Ca2AlMoO5 (Cc, #9); r2SCAN+U; Al–O nearest-neighbor distance 1.75 Å; Mo–O nearest-neighbor distance 2.08 Å; Ca–O nearest-neighbor distance 2.26 Å
FeV3O8 (Cm, #8); r2SCAN+U; mean Bader atomic volume of iron 7.6 Å³; mean Bader atomic volume of vanadium 7.0 Å³; mean Bader atomic volume of oxygen 13.5 Å³
La2MgRu2 (C2/c, #15); DFT-r2SCAN; single-crystal elastic constant C46 3.0 GPa
YGa2Bi (P4/mmm, #123); DFT-r2SCAN (remark: metallic, and in good metals electrons carry most of the heat); bulk modulus divided by modulus of rigidity 2.06; P-wave velocity V_P 3.62 km/s; shear sound velocity 1.96 km/s; v_m 2.19 km/s; Debye temperature 229 K; κ_L,min 0.52 W/mK